Crystal; Case; Method; Remark; Isotropic part of the ²⁹Si hyperfine tensor [MHz]; ²⁹Si anisotropic hyperfine parameter b (with A∥ = a + 2b) [MHz]
β-trisilicon tetranitride; carbon-carbon pair (C_N–C_N), charge -1, spin 1/2, on the N site with 3 Si at a mean 1.73 Å and the N site with 3 Si at a mean 1.73 Å, about C3h symmetry, nucleus: Si with 4 N at 1.70 to 1.74 Å, 4.3 Å from the atom with the most spin, mean of 3 alike; PBEsol on HSE06 geometries; "this charge is never the stable one; the isotropic part lacks core polarization"; 1.90; 0.14
elemental silicon; antimony-carbon pair (Sb_Si–C_i), charge 0, spin 1/2, about Cs symmetry, nucleus: Si with 4 Si at 2.34 to 2.36 Å, 5.69 Å from the atom with the most spin, mean of 2 alike; r2SCAN on HSE06 geometries; the isotropic part lacks core polarization; -13.1; -0.99